First-principles data

We ran r2SCAN + spin-orbit coupling on C₁₄H₁₇NO₆S in P1̄ and found that its spin-orbit-induced spin splitting in the valence band is 0.00 meV, its spin-splitting parameter α of the valence band is 0.00 eV Å, its conduction-band spin splitting is 0.00 meV and its spin-splitting parameter α of the conduction band is 0.00 eV Å.